compound	symmetry	theory	remark	E_form [eV per atom]
Pb4SnTe5	I4/mmm	HSE	-	-0.4
Pb3Sn2S5	C2/m	GGA-PBEsol	doubtful: it relaxed to a cell whose proportions differ from the given one's by over 8%	-0.5
Al3B4N6As	R3m	r²SCAN	-	-0.8
Sc5GeSe5	C2/m	r²SCAN	-	-1.8
Ta5VFeIr intermetallic	Pmm2	PET-OMat-S (machine-learned potential)	-	-0.2
RuAsSe	P21/c	PET-OMat-S (machine-learned potential)	-	-0.4
copper iridium sulfide CuIrS2	R-3m	r²SCAN+SOC	-	-0.4
Ca7SrN4H4	R3m	GGA-PBEsol	-	-0.9
RuRh2Pt	I4/mmm	GGA-PBEsol	-	0.0
beryllium mercury telluride BeHg2Te3	P3m1	r²SCAN+D3(BJ)-ATM	-	-0.2
VMo intermetallic	P4/nmm	r²SCAN+D3(BJ)+SOC	doubtful: it includes the strain energy of another functional's geometry	-0.1
Cr2Nb2C3Si	P3m1	PET-OMat-S (machine-learned potential)	-	-0.2
Zn4Mg2GeO8	I4/mmm	GGA-PBEsol	-	-1.9
CsNaZnS2	C2/c	r²SCAN	-	-1.2
SmAsTe	Pnma	GGA-PBEsol	-	-1.1
cadmium gallium aluminum oxide CdGa5Al5O16	Cm	r²SCAN+D3(BJ)	-	-2.6